DFT results

Crystal & Space group & System & Method & Remark & Result \\
\hline
bare (100) face of TiN & - & reaction Ru(EtCp)(dmpd) → Ru(EtCp)* + dmpd* (Ru(EtCp)(dmpd) = (2,4-dimethylpentadienyl)(ethylcyclopentadienyl)ruthenium) at a full inhibitor layer of bis(dimethylamino)dimethylsilane (bound by SiMe2(NMe2)2 → SiC4H12N* + C2H6N*; 1.1 per nm²), less one molecule per cell,, 1.78 nm² supercell & optB88-vdW//r²SCAN+rVV10 & not checked against measurements & ΔE, separated reactants → adsorbed products -1.36 eV \\
gas-phase dissociative electron attachment e⁻ + LaCp3 → LaCp2 + Cp⁻ & - & - & r²SCAN-D4//ωB97X-D3(BJ) & not checked against measurements & thermochemical threshold Eth(0 K) 2.28 eV \\
the Σ67 (337)[1-10] symmetric tilt grain boundary in fcc Rh & - & - & DFT-PBEsol & not checked against measurements; a lower structure may exist; the work of separation may be too high; may not be converged & ideal work of separation 4.49 J/m² \\
the reaction HfNBr2* → HfNBr* + Br* on Hf/N-terminated HfN(100) & - & - & harmonic transition-state theory on optB88-vdW//rev-vdW-DF2 & the same calculation in rev-vdW-DF2 missed its lab check on barriers; the program warned about an electronic state & log₁₀ of the forward rate constant kf (s⁻¹) at 200 °C 4.3; log₁₀ of the forward rate constant kf (s⁻¹) at 300 °C 5.8; log₁₀ of the forward rate constant kf (s⁻¹) at 400 °C 6.8; log10 of the backward rate constant in site⁻¹ s⁻¹ at 300 °C and unit coverages 8.1 \\
hydroxylated β-Ga2O3(010), with 5.8 terminal OH and 5.8 bridging OH per nm² & - & reaction O-H* + O-GaEt2* → (O)2GaEt* + C2H6 (later ligand exchange; following O-H* + GaEt3 → O-GaEt2* + C2H6; the grafted Ga is bonded to one O and one OH of the surface), 1.37 nm² cell & r²SCAN+rVV10 & - & d(H–C) at the TS (bond formed) 1.39 Å; d(Ga–O) at the TS (bond formed) 2.10 Å; TS bond length of the O–H bond that is cleaved 1.25 Å; TS bond length of the Ga–C bond that is cleaved 2.21 Å; lower bound on the imaginary frequency of the transition state 1085 cm⁻¹ \\
pre-reactive complex for gas-phase ligand exchange between MoF₆ and Al(C₂H₅)₃ to form Mo(C₂H₅)F₅ and Al(C₂H₅)₂F & - & total electron spin 0 & PBE0-D3(BJ)//ωB97X-D3(BJ) & not checked against measurements & ΔH_298 with respect to the isolated reactants -27.7 kJ mol⁻¹ \\
bare Cu(111) & - & ordered monolayer of the phosphonic acid C6H2F5O3P (R-PO(OH)2 → RPO3H* + ½ H2, R = pentafluorophenyl), 3.64 molecules per nm², 2 per cell & BEEF-vdW on rev-vdW-DF2 geometries & this kind of calculation missed its lab check; such changes were mostly too negative & ΔΦ 0.28 eV \\
beta-Si3N4 & P63/m & Sn on Si's site, neutral & DFT-r2SCAN & - & on-site force constant of Sn along the softest direction 27.4 eV/Å²; intermediate principal on-site spring constant k_mid of tin 32.1 eV/Å²; maximum principal value of the onsite force-constant tensor Φii of the tin atom 37.3 eV/Å² \\
gaseous ReCl5 & - & name: rhenium pentachloride & binary-encounter-Bethe (BEB) theory on Hartree-Fock orbitals with an ωB97M-V threshold & not checked against measurements; its ionization threshold is unsure; Hartree-Fock's electronic state may differ from DFT's & electron collisional ionisation rate coefficient in a Maxwellian plasma with kT_e = 2 eV 3.1e-16 m³/s; electron collisional ionisation rate coefficient in a Maxwellian plasma with kT_e = 3 eV 2.9e-15 m³/s; electron collisional ionisation rate coefficient in a Maxwellian plasma with kT_e = 5 eV 2.2e-14 m³/s; electron collisional ionisation rate coefficient in a Maxwellian plasma with kT_e = 10 eV 1.2e-13 m³/s \\
formation of Al(CH₃CH(CH₂)CH₃)* and I* from Al(CH₃CH(CH₂)CH₃)I* on the Al-terminated (110) facet of Al₃Ta & - & - & harmonic transition-state theory on rev-vdW-DF2 & this method missed its lab check on barriers; no saddle was found on the path & log₁₀ of the forward rate constant kf (s⁻¹) at 200 °C 9.8; log₁₀ of the forward rate constant kf (s⁻¹) at 300 °C 10.5; log₁₀ of the forward rate constant kf (s⁻¹) at 400 °C 11.0; log10 of the backward rate constant in site⁻¹ s⁻¹ at 300 °C and unit coverages 13.1 \\
reaction Al(C2H5)2(acac)* → Al(C2H5)(acac)* + C2H5* on Al/Rh-terminated RhAl(110) & - & acac: acetylacetonate & RPBE//rev-vdW-DF2 & DFT didn't follow the whole path; the reactant is unbound in this method, so this means little & forward activation barrier from the adsorbed reactant 0.53 eV \\
hydrogenated amorphous silicon carbon nitride (SiCN:H) with 39 at.% H (model composition Si₃₆N₂₂C₂₈H₅₄) & - & one CO2 molecule, lowest-energy solute site in one amorphous cell, centred 2.13 Å from the nearest atom of the solute-free host, minimum solute–host separation r(C–H) = 2.25 Å & r²SCAN+rVV10 & not checked against measurements; the glass is a bond-switching model; for the intact gas, which may also react with the glass & ΔE_sol (free gas → dissolved state, negative if exothermic) -0.39 eV; zero-point energy (ZPE) contribution to the energy of solution 0.03 eV \\
amorphous indium gallium zinc oxide with an atomic ratio of In:Ga:Zn = 2:1:3 & - & O atom (bonded to 1 In, 1 Ga and 1 Zn; 2.49 Å from the defect) at interstitial H (charge -1; as H on metal; nearest metals Ga at 1.7 Å, Zn at 2.0 Å, Zn at 2.4 Å, Zn at 2.8 Å and Zn at 3.2 Å) & HSE06 on r²SCAN geometries & such values missed their lab check; a learned potential made the glass; usually not the lowest form at this charge & ¹⁷O NMR quadrupolar coupling parameter C_Q 5.83 MHz \\
H2O2 adsorbed on Si0.5Ge0.5(100)-(2×1), with one Cl on each dimer atom & - & coverage 0.82 per nm², reacted: split into 2 × OH (on Si), 1 O-O bond opened & RPBE-D3//r²SCAN+rVV10 & not checked against measurements; one random arrangement of the alloy; other products may be lower & adsorption energy of the reacted state relative to the gas-phase molecule (negative if exothermic) -3.54 eV \\
HfO2 & Pca21 & C on O's site next to Sc on Hf's site, charge -1, at a 3-fold site of O, C1 symmetry & HSE06 at r²SCAN's lattice & the structure may be metastable in r2SCAN & C-O bond distance at the defect site 1.520 Å \\
rutile TiO2 with 1 Zr for Ti in 8 formula units & - & (110) film clamped to the lattice of MoO2, space group Cm, the ideal rutile cell's axes a ≤ b & DFT-PBEsol & the same calculation in r2SCAN+rVV10 missed its lab check; for one orientation of the dopants; the cell is polar, so this may be a frozen ferroelectric's response; r2SCAN+rVV10 missed a lab check of how strain shifts anatase's soft mode; undoped rutile TiO2 comes out much too soft & polar soft-mode frequency ωSM along a 160 cm⁻¹; frequency of the b-polarised soft phonon 160 cm⁻¹; ω_soft (E ∥ c) 133 cm⁻¹; a-axis soft-mode contribution normalized to the a-axis ionic dielectric constant 0.61; soft-mode fraction of the ionic dielectric tensor component ε_ion,bb 0.61; fractional soft-mode contribution to ε_ion along c 0.11 \\